{"compound": "S at the Σ9 symmetric tilt boundary with GB plane (114) and tilt axis [1-10] in bcc Mo", "system": "areal solute density 1/0.84 nm⁻²", "method": "PBEsol", "remark": "only its sign in r2SCAN was checked against measurements", "Rice-Wang change in cleavage work per impurity atom (negative when embrittling), impurity at its minimum-energy site on either cleaved surface [eV]": -1.86}
{"compound": "aqueous-phase oxidation by peroxyacetic acid of the Si-Si bond in silicon modeled as a SiF3-Si(SiH3)3 cluster", "system": "multistep oxidation in 1 M etchant with 3 extra explicit solvent waters", "method": "ωB97M-V/SMD//B3LYP-D4", "remark": "this method missed its lab check", "ΔE‡_elec(gas) contribution to ΔG‡ (25 °C) [kJ mol⁻¹]": 0.3, "ΔΔG‡_solv (continuum model, 25 °C) [kJ mol⁻¹]": -15.9, "zero-point vibrational energy (ZPVE) contribution to the Gibbs energy of activation at 25 °C [kJ mol⁻¹]": 4.1, "thermal enthalpy term in the activation free energy at 25 °C [kJ mol⁻¹]": -1.5, "−TΔS‡ at 25 °C [kJ mol⁻¹]": 60.4}